DFT results

Q: What does RPBE//rev-vdW-DF2 give for CH2CHCHC adsorbate on Al-terminated γ-TiAl (110) (remark: the same calculation in rev-vdW-DF2 missed its lab check)?
A: The formation energy relative to CH4(g) and H2(g) is 5.13 eV.

Task: estimate the optB88-vdW//rev-vdW-DF2 result for surface-bound Co(CH3N(CH2)CH2CH2N(CH3)CH3) on CoSi (100), Co/Si-terminated (remark: the same calculation in rev-vdW-DF2 missed its lab check).
Answer: E_form using solid Co and CH4, NH3 and H2 gases as references 4.43 eV

Q: What does optB88-vdW//rev-vdW-DF2 give for atomic Si adsorbed on Si-terminated tetragonal MoSi2(112) precovered with 12.1 O per nm² (1.24 nm² cell) (remark: the same calculation in rev-vdW-DF2 missed its lab check on clean surfaces; the surface itself rearranges; the layer rearranges into a higher form than its reference, and a lower one may exist; the layer has a lower arrangement that the search missed; may include a further rebuilding of the surface)?
A: The formation energy relative to SiH4(g) and H2(g) is 1.42 eV and the ΔΔE_ads vs. clean surface (positive = weaker binding) is 1.44 eV.

Q: What does rev-vdW-DF2 give for Ir(CH2CHCH2)(CO)2 on Al/Ir-terminated IrAl(110) (remark: this method missed its lab check)?
A: The E_form using solid Ir and CH4, H2O and H2 gases as references is 4.65 eV.

Q: What does DD-PBE0 give for interstitial F in amorphous Ga-Zn-O with an Ga/Zn atomic ratio of 1/1 (fluoride site at q = -1, F–Zn bond lengths 1.87 and 2.02 Å, Fermi level at the CBM, referenced to ½F2) (remark: a learned potential made the glass; not checked against measurements; one site in one model)?
A: The formation energy of the defect in the -1 charge state is -4.72 eV.

Task: estimate the optB88-vdW//rev-vdW-DF2 result for CH3C(CH3)OH adsorbed on W(110) (remark: the same calculation in rev-vdW-DF2 missed its lab check).
Answer: E_form (ref. CH4(g), H2O(g), H2(g)) 1.47 eV

Task: estimate the r2SCAN meta-GGA result for interstitial O in amorphous In-Ga-O with an In/Ga atomic ratio of 1/5 (site hosting a peroxo group at defect charge 0, each O bound to two Ga (1.91, 2.04 Å for one and 2.08, 2.21 Å for the other), Fermi level at the bottom of the conduction band, with respect to 1/2 O2) (remark: a learned potential made the glass; not checked against measurements, and a related check on crystals missed; one site in one model; includes a lasting rearrangement of the glass).
Answer: formation energy of the defect in the 0 charge state 0.46 eV and formation energy of the defect in the -2 charge state -1.52 eV

Q: What does RPBE//rev-vdW-DF2 give for CHCHCHCC adsorbed on Si-terminated CoSi2(111) (remark: the same calculation in rev-vdW-DF2 missed its lab check)?
A: The formation energy relative to CH4(g) and H2(g) is 8.18 eV.